Simulation summary

Formula; Space group; Case; experimental value; Method; Remark; Ionization potential (IP) [eV]
CdGeI6; P312; sheet, 1 layer; -; r2SCAN+D3(BJ); -; 6.35
ZrSSe; -; atomically thin sheet; -; PW91; -; 5.95
common salt; -; thin (001)-oriented layer, ~14 Å thick, outermost Na replaced by Li; -; HSE06@PBE; -; 8.16
SiC3; #160; (11-20) facet, 8.5 Å thick layer; -; DFT (r2SCAN); -; 5.02
YSc2N3; C2/m; (010) surface, 14.8 Å film; -; RPBE; -; 2.24
Sc3In2N5; I4/mmm; (110) surface, 4.5 Å film; -; vdW-DF-C09; -; 4.03
lithium fluoride; #225; (001) facet, 16.0 Å thick layer; "LiF (Fm-3m): ionisation energy = 12.3 eV (approximate; called work function, vacuum level to valence band top)"; DFT-PBE; -; 7.48
Sn3SeTe2; #12; (010) facet, 13.1 Å thick layer; -; DFT (r2SCAN); -; 4.57
ordered Hf0.5Zr0.5O2; #59; (010) facet, 5.4 Å thick layer; -; DFT-PBE; -; 4.87
ordered Ge0.25Si0.75; #63; (001) facet, 7.8 Å thick hydrogen-passivated film; -; revTPSS; -; 4.77
GeSi2N4; #11; (010) facet, 4.4 Å thick layer; -; PBE+D3; -; 5.91
MgTe; F-43m; (110) surface, 4.6 Å film; -; HSE06@PBE; -; 6.46
ordered GaSe0.5S0.5; -; neutral point defect Vac(Se) in a sheet, 36-atom supercell; -; HSE06@PBE; doubtful; 5.74
β-trisilicon tetranitride; #176; (0001) facet, 5.8 Å thick layer; -; RPBE; -; 5.96
InBPAs; #156; (11-20) facet, 7.4 Å thick layer; -; DFT (r2SCAN); -; 5.03
beta-trigermanium tetranitride; #176; (0001) facet, 4.7 Å thick layer; -; PBE+D3; -; 5.94
ordered Zn0.5Hg0.5S0.5Te0.5; #156; (11-20) facet, 4.3 Å thick layer; -; PBE+D3; -; 5.76
indium monochloride; -; atomically thin sheet; -; BLYP; -; 5.21
LiBiCl2Br2; Cmmm; sheet, 2 layers; -; PBEsol+D3(BJ); -; 6.77
Sn2Pb3Se2Te3; #44; (010) facet, 6.3 Å thick layer; -; hybrid DFT (HSE06); -; 4.17
In4GaAs4Sb; R3m; (11-20) surface, 6.5 Å film; -; LAK; -; 5.04
Sb3GaS4Te2; -; atomically thin sheet; -; hybrid DFT (HSE06); doubtful; 5.30
BiSbSe2Te; #160; atomically thin sheet, 2-layer slab; -; DFT (LDA); doubtful; 5.79
SnSSe; #12; atomically thin sheet, 2-layer slab; -; DFT (LDA); -; 6.23
GeSiCSn; #160; (11-20) facet, 7.5 Å thick layer; -; DFT (r2SCAN); -; 4.72
WSeTe; #164; atomically thin sheet, 1-layer-thick film; -; DFT (r2SCAN); doubtful; 5.48
ordered GaTe0.5Se0.5; #186; atomically thin sheet, 3-layer slab; -; rev-vdW-DF2; doubtful; 5.66
sodium tetrathiophosphate; -; thin (001)-oriented layer, ~14 Å thick, indexed on the ordered crystal's axes, outermost S replaced by Te; -; DFT-PBEsol; -; 5.63
ordered In0.5Ga0.5S; #160; atomically thin sheet, 2-layer slab; -; DFT (LDA); doubtful; 6.41
lithium aluminum disulfide; #156; (11-20) facet, 11.3 Å thick layer; -; PBEsol+D3; -; 5.89
ordered Sb2Se1.5S1.5; #10; atomically thin sheet, 2-layer slab; -; hybrid DFT (HSE06); -; 5.57
ZnSn3O4; #25; atomically thin sheet, 2-layer slab; -; HSE06@PBE; doubtful; 4.46